First-principles data

At the DFT-r2SCAN level, a Ga atom (bonded to 4 O; 3.25 Å from the defect) at interstitial H (charge +1; as a hydroxyl; nearest metals Zn at 2.4 Å, Zn at 2.5 Å, Ga at 2.6 Å, In at 2.7 Å and In at 2.8 Å) in amorphous 4:2:3 indium-gallium-zinc oxide (remark: such values missed their lab check; a learned potential made the glass; the sign means little, as η is near 1) shows a C_Q (e²qQ/h) of ⁷¹Ga of 22.6 MHz and an EFG asymmetry parameter η of 1.

At the ωB97M-V//ωB97X-D3(BJ) level, gaseous [GaF3]2 (name: gallium trifluoride dimer) shows a Ga 4s component of the MO hosting the attached electron after anion rearrangement of 48 %, a F 2p component of the MO hosting the attached electron after anion rearrangement of 24 %, a Ga 4p component of the MO hosting the attached electron after anion rearrangement of 20 %, an excess-electron MO character beyond the occupied free-atom AO shells in the rearranged anion of 7 % and a ⟨r²⟩^(1/2) of the extra electron's orbital in the rearranged anion of 1.6 Å.

According to r2SCAN+rVV10, polar o-Hf0.5Zr0.5O2 co-doped on the cation sublattice with In (3.12%) and Ta (3.12%) (stress-free, one quasi-random Hf15Zr15InTaO64 cell) has an εr^S (static, mean) of 23.0, an εaa(0) at fixed strain, a being the long axis of 20.2, a clamped static relative permittivity along b of 24.9 and a clamped static relative permittivity along the polar axis c of 23.9.

At the PBEsol ΔSCF on r2SCAN geometries level, Al substituting for Hf next to Sn substituting for Hf in baddeleyite-type hafnium oxide (charge -1, atom: O with 1 Al at 1.92 Å, 1 Sn at 2.07 Å and 1 Hf at 2.14 Å, 1.9 Å from the defect) (remark: such values missed their lab check) shows an O 1s binding energy shift with respect to the corresponding site in the pristine bulk of -0.32 eV and an O 1s BE shift referenced to the mean over O sites in the pristine host of -0.56 eV.

According to PBEsol + Boltzmann transport, CRe2 (space group No. 194) (remark: the same calculation in r2SCAN missed its lab check) has a ρa(295 K), phonon-limited of 10.3 uOhm cm, a ρph along the c axis at 295 K of 3.97 uOhm cm and a direction-averaged phonon-limited resistivity at 295 K of 6.73 uOhm cm.

At the r2SCAN+rVV10//rev-vdW-DF2 level, atomic N on the mixed Co/Si-terminated CoSi(100) surface (remark: the same calculation in rev-vdW-DF2 missed its lab check; the energy of spin polarization is rev-vdW-DF2's; the slab's lower magnetic state isn't used) shows a formation energy ΔEf with respect to gaseous NH3 and H2 of 0.77 eV.

At the r2SCAN with semicore states level, an O atom (bonded to 2 Ga and 1 Zn at 1.82 to 1.94 Å) in Ga-Zn-O in the amorphous phase (Ga:Zn at. ratio 1:2) (defect-free, quenched sample 1) (remark: such values missed their lab check; a learned potential made the glass; the sign means little, as η is near 1) shows a NQCC C_Q for ¹⁷O of 4.69 MHz.

According to LC-ωPBE-D3(BJ)/SMD//B3LYP-D4, the aqueous reaction of H3PO4 with Ti(OH)3-NH2 (a model cluster for the oxidised surface of titanium nitride) that breaks the Ti–N bond (3 further explicit waters, etchant at 1 mol/L, a path on which the metal first binds the new group) (remark: this method missed its lab check; the metal has fewer neighbors than in many solids, so may react far more easily than its film; the metal may hold too few waters; ωB97M-V's barriers on metals are below measured ones) has a Gibbs free energy barrier at 25 °C (largest rise from the reactants or any preceding minimum) of 45.3 kJ mol⁻¹ and a log₁₀(k_TST/s⁻¹) per bond (25 °C, [etchant] = 1 M) of 4.9.